DFT results

Within DFT-PBE, ScInN₂ [P4/mmm] is found to have a heat of formation of -0.73 eV per atom. A nanosheet of Hf₂ZrSe₄Te₂ [C2/m] (thickness 1 layer) was studied in PBE+D3(BJ), where its heat of formation equals -1.04 eV per atom. PbGeCl₄ [Pmn2₁] was studied in DFT-PBEsol (remark: doubtful: it includes the strain energy of another functional's geometry), where its heat of formation equals -0.97 eV per atom. Within PET-OMAD-S (machine-learned potential), Hf2TiS6 [C2/m] (remark: doubtful: it includes the strain energy of another functional's geometry) is found to have a heat of formation of -1.51 eV per atom. In₈SeS₇ [Cm] was studied in DFT-PBEsol, where its heat of formation equals -0.54 eV per atom. Within PBE+D4, γ-P₃N₅ is found to have a heat of formation of -0.36 eV per atom. When P3N5 (phase not stated) is measured, the formation enthalpy is -0.387 eV/atom (298 K). Within MACE-MPA-0 (machine-learned potential), MgHg₂ [I4/mmm] is found to have a heat of formation of -0.12 eV per atom. Experiment gives it a formation enthalpy of -60.5 kJ/mol (298 K, Knudsen effusion mass spectrometry). A nanosheet of Sb₂S₃ [R-3m] (thickness 1 layer) was studied in PBE+D3, where its heat of formation equals -0.22 eV per atom. Al3P2As [Cm] was studied in PET-MAD-S 1.6+D3(BJ) (machine-learned potential), where its heat of formation equals -0.67 eV per atom. YAlO₃ [R-3c] was studied in DFT-PBE (remark: doubtful: it includes the strain energy of another functional's geometry), where its heat of formation equals -3.30 eV per atom. In the lab, YAlO3 (perovskite, Pnma) shows a formation enthalpy of -1813.4 kJ/mol (298 K). Within PET-OMAD-S (machine-learned potential), K₃NaIn₄Te₈ [P422] is found to have a heat of formation of -0.64 eV per atom. Within DFT-r2SCAN, Cu2Al3 [P-3m1] (remark: doubtful: it includes the strain energy of another functional's geometry) is found to have a heat of formation of -0.19 eV per atom. ZrVMnOs [F-43m] was studied in SevenNet-0 (machine-learned potential), where its heat of formation equals -0.19 eV per atom. InGaP₂ [Cm] was studied in DFT-PBE, where its heat of formation equals -0.31 eV per atom. Within PET-OMAD-S (machine-learned potential), WMo₃TeS₄Se₃ [Pm] (remark: doubtful: it includes the strain energy of another functional's geometry) is found to have a heat of formation of -0.76 eV per atom. TiSnSe4 [P2/m] was studied in DFT (LDA) (remark: doubtful: it includes the strain energy of another functional's geometry), where its heat of formation equals -0.68 eV per atom.